Simulation summary

## TeSe3O [P1], I substituting for Se (site 4 of 6), 1 in 18
r2SCAN results
substitution energy: 0.3 eV

## SnGe7Se3Te5 [Pm, No. 6], P_Te (site 2 of 5), 1 in 10
PBEsol results
substitution energy: 0.4 eV

## V2Te [P4/nmm, No. 129], I_Te, 1 in 8
HSE06+D3(BJ) results
substitution energy: 0.7 eV

## rock-salt NbC [Fm-3m, No. 225], Si_Nb, 1 in 16
vdW-DF3-opt2 results
remark: doubtful: it includes the strain energy of another functional's geometry
substitution energy: 3.6 eV

## TiTaNb6 [Amm2, No. 38], Mn_Nb (site 2 of 4), 1 in 24
r2SCAN results
substitution energy: 0.5 eV

## La3Bi2S [P-3m1, No. 164], C_S, 1 in 4
PET-OMat-S (machine-learned potential) results
substitution energy: 4.7 eV

## H6AlO4I [C2/c, No. 15], Se_I, 1 in 4
r2SCAN results
substitution energy: 2.3 eV

## IrRh3 [I4/mmm, No. 139], Mn_Rh (site 1 of 2), 1 in 24
SevenNet-0 (machine-learned potential) results
substitution energy: 0.0 eV